DFT results

Crystal & Symmetry & System & Functional & Remark & Result & experiment \\
\hline
PdSeBr & C2/m & - & r2SCAN+rVV10 & - & m$_h$* (harmonic average over directions) 1.644 m0 & - \\
Bi$_2$VZr$_3$Ta$_3$ & P-62m & - & HSE06 & - & calculated energy gap 0.0 eV & - \\
AuFe$_2$MoN & P4/mmm & - & PET-OMat-S (machine-learned potential) & - & formation energy from the elements -0.1 eV atom⁻¹ & - \\
B$_4$BiAsSb$_2$ & Amm2 & (001) plane strained biaxially by +1.6% & GW (G0W0@HSE06) & - & calculated energy gap 0.9 eV & - \\
CuUCsSe$_3$ & Cmcm & - & HSE06 & - & largest on-site spin moment 1.937 Bohr magnetons & - \\
RhCo4Ga5 & P4/mmm & -0.5% uniaxial strain along [001] & PBEsol & - & net magnetization 0.1 μB/atom & - \\
Au$_2$LaSi$_2$ & P4/nmm & - & r²SCAN & - & wavenumber of the lowest-lying optical phonon at the Brillouin zone centre (negative if imaginary) 48.81 cm^-1 & - \\
Mg2C3 & Pnnm & +1% biaxial strain in the (001) plane & r²SCAN & - & volume per atom 13 Å^3/atom & - \\
Ga$_2$CdRh$_2$La$_3$ & Amm2 & - & HSE06 & - & calculated energy gap 0.0 eV & - \\
Sn$_3$MgO$_4$ & P4mm & pressurized to 2 GPa & r2SCAN+D3(BJ) & - & calculated energy gap 0.8 eV & - \\
GaPtMg & P-62m & - & SCAN+rVV10 & - & electronic density of states near the Fermi level (within about 0.2 eV) 0.352 states/eV per atom; relative energy E$_{rel}$ (reference: I4mm structure) -128.2 meV atom⁻¹ & - \\
NiLiC$_2$O$_6$ & R-3 & - & vdW-DF-C09 & - & electronic density of states near the Fermi level (within about 0.2 eV) 0.443 states/eV per atom; spin polarisation in the vicinity of the Fermi level 99.99 %; largest on-site spin moment 0.860 Bohr magnetons & - \\
Fe$_4$CoTi & F-43m & - & vdW-DF2 & doubtful & formation energy from the elements -0.1 eV atom⁻¹ & - \\
C$_5$H$_{11}$NO$_2$ & P2$_1$/c & pressurized to 6 GPa & DD-PBE0 & - & calculated energy gap 9.3 eV & - \\
Bi3RuAl2O9 & P-3m1 & - & PBEsol+DMFT & - & largest lasting magnetic moment of any d shell in the paramagnetic regime 0.900 Bohr magnetons; largest equal-time local magnetic moment of any d shell 1.383 Bohr magnetons & - \\
V$_2$C & P-3m1 & - & r²SCAN & - & mean nearest-neighbour (NN) spacing 2.021 Å; a-axis length 2.880 Å; c-axis length 4.502 Å; mean V-site bond distance (CN = 3) 2.021 Å & a = 2.9, c = 4.587 Å (Mo2C type) \\
SeTe & C2/m & - & r2SCAN+D3(BJ) & doubtful & average Fermi velocity 7.089 10⁵ m/s & - \\
CuPdAsO & P4/nmm & - & SevenNet-l3i5 (machine-learned potential) & - & wavenumber of the lowest-lying optical phonon at the Brillouin zone centre (negative if imaginary) 42.94 cm^-1 & - \\
Sr3V2O8 & R-3m & -1% biaxial strain in the (10-10) plane & r²SCAN & doubtful & m$_h$* (harmonic average over directions) 2.087 m0 & - \\
BiYO$_3$ & P-3m1 & - & PBEsol & - & formation energy from the elements -2.4 eV atom⁻¹ & - \\
CoMnO$_4$ & P2$_1$ & - & rVV10 & doubtful & a-axis length 2.862 Å; unit-cell parameter b 8.802 Å; c-axis length 4.961 Å; crystal density 4.726 g/cm^3; mean nearest-neighbour (NN) spacing 1.899 Å; lattice parameter β (conventional cell) 90.23 deg & - \\
In2GaAlSb4 & P3m1 & - & PBEsol & - & formation energy from the elements -0.1 eV atom⁻¹ & - \\
ordered Rb$_{0.5}$Na$_{2.5}$As & P3m1 & - & MACE-MPA-0 (machine-learned potential) & - & elastic stiffness c44 8.84 GPa; Poisson's ratio (Hill) 0.227; longitudinal sound velocity v$_l$ (polycrystalline) 3.338 km/s; speed of sound (shear waves, polycrystal) 1.985 km/s; θ$_D$ from elastic constants 211.8 K & - \\
PbSiP$_2$ & P3m1 & (0001) plane strained biaxially by -1.5% & optB88-vdW & - & volume per atom 26 Å^3/atom & - \\